DFT results

Within WC, tetragonal Cs$_2$Ga$_3$ (101) (I4/mmm, No. 139) (5.8 Å film) (remark: doubtful: it includes the strain energy of another functional's geometry) is found to have a surface energy of 0.15 J/m².
Within DFT (PBEsol), tetragonal Ga$_2$VZn (I$\bar{4}$m2, No. 119) is found to have an elastic Debye temperature of 444.7 K.
Within PET-OMat-S (machine-learned potential), monoclinic Ag$_8$AuPt$_2$ (100) (C2/m, No. 12) (7.0 Å film) is found to have a surface energy of 1.34 J/m².
monoclinic Ag$_4$Al$_3$GaTe$_8$ (Cm, No. 8) was studied in hybrid DFT (HSE06) (remark: doubtful: it includes the strain energy of another functional's geometry), where its energy of mixing from AgAlTe2 and AgGaTe2 in the Pmn21 structure equals 0.041 meV/atom.
Within PET-OMat-S (machine-learned potential), a Pd$_{\mathrm{Hf}}$ center in tetragonal GeHf$_2$ (I4/mcm, No. 140) (1 in 16) is found to have a substitution energy of 1.37 eV.
Within DFT (r2SCAN), Ga substituting for Au (next to 6 Au, 6 La and 2 Sr) in SrLa5Au6 (C2/m) (1 in 18) is found to have a density of states within about 0.4 eV of the Fermi level of 0.728 states/eV per atom.
a cubic Fr₂NaAlCl₆(110) slab (Fm3̄m) (film thickness 14.6 Å) was studied in DFT (r2SCAN), where its theoretical band gap equals 4.39 eV.
tetragonal FeTi$_4$Zn (P4/mmm, No. 123) was studied in OFR2, where its density of states within about 0.2 eV of the Fermi level equals 0.644 states/eV per atom.
A neutral Zr vacancy (13-fold site) in Zr6IrSb2 (P31m) (27-atom cell) was studied in DFT (PBEsol), where its density of states within about 0.4 eV of the Fermi level equals 0.921 states/eV per atom.
Within PET-MAD-S 1.6 (machine-learned potential), a Zn$_{\mathrm{Al}}$ center (site 2 of 3) in monoclinic Al$_3$GaInN$_5$ (Cm, No. 8) (1 in 9) is found to have a substitution energy of 3.97 eV.
A Ga$_{\mathrm{Zn}}$ center (6-fold site) in hexagonal SrZn$_5$ (P6/mmm, No. 191) (1 in 30) was studied in PET-OMat-S (machine-learned potential), where its substitution energy equals -0.01 eV.
Within hybrid DFT (HSE06), trigonal CoNi$_2$PtSi$_5$ (11$\bar{2}$0) (P3m1, No. 156) (3.7 Å film) is found to have a magnetic moment of 0.20 μB per atom.
Within DFT (r2SCAN), RbCrI3 (C2/m) is found to have a lattice constant a of 13.82 Å, a lattice constant b of 8.066 Å, a lattice constant c of 7.159 Å, a density of 4.343 g/cm³, a mean distance to the nearest neighbour of 2.957 Å and a β of the conventional cell of 96.68 °.
Within DFT (PBEsol), Ag substituting for Ca in CaMnC2O6 (R-3) (1 in 4) is found to have a substitution energy of 6.58 eV.
Within r2SCANh, a Si$_{\mathrm{P}}$ center in trigonal F$_2$O$_6$P$_2$Ti (P$\bar{3}$, No. 147) (1 in 6) (remark: doubtful) is found to have a theoretical widest gap near the Fermi level of 3.553 eV, a net spin moment of the cell of 0.500 μB and a largest spin moment on one atom of 0.049 μB.
A V$_{\mathrm{Bi}}^{×}$ center (next to 3 I, 2 S and 1 Te) in a sheet of Bi$_2$I$_2$STe (36-atom cell, from the pure elements) was studied in PET-OMat-S (machine-learned potential), where its formation energy equals 2.03 eV.
Within r2SCAN+D3(BJ)-ATM, Zn substituting for Au in V2MoAu (P4/mmm) (1 in 8) is found to have a density of states within about 0.4 eV of the Fermi level of 1.000 states/eV per atom.
Within TPSS, the (010) surface of CsNa2H3 (Immm) (9.5 Å film) (remark: doubtful: it includes the strain energy of another functional's geometry) is found to have a surface energy of 0.19 J/m².
Within DFT (LDA), a slab model of the (001) surface of HgKSe (about 7 Å thick (on the ordered crystal's own axes), with Rb for the outermost K) is found to have an ionization energy of 3.12 eV.
tetragonal FeMoPt$_{14}$ (P4/mmm, No. 123) was studied in DFT (r2SCAN), where its lattice constant a equals 5.555 Å and its lattice constant c equals 7.845 Å.
Within DFT (r2SCAN), a Zn$_{\mathrm{Al}}$ center (site 1 of 2) in monoclinic Al$_3$N$_8$Sc$_5$ (P2/m, No. 10) (1 in 6) is found to have a lattice constant a of 6.135 Å, a lattice constant b of 3.086 Å, a lattice constant c of 8.760 Å, a mean distance from the doped site to its 6 nearest neighbours of 2.225 Å and a change in volume per atom of 1.099 %.
Within DFT (PBEsol), Pd6ZnIn5 (C2/m) (remark: doubtful: it relaxed to a cell whose proportions differ from the given one's by over 8%) is found to have a volume of 16.6 Å³ per atom.
The (110) face of cubic K$_2$GeF$_6$ (potassium hexafluorogermanate) (Fm$\bar{3}$m, No. 225) (5.8 Å film) was studied in HISS, where its ionization energy equals 11.09 eV.
An I$_{\mathrm{S}}$ center (site 1 of 2) in a sheet of Pt$_3$S$_4$SeTe (1 in 16) was studied in hybrid DFT (HSE06) (remark: doubtful: it includes the strain energy of another functional's geometry), where its substitution energy equals 1.04 eV.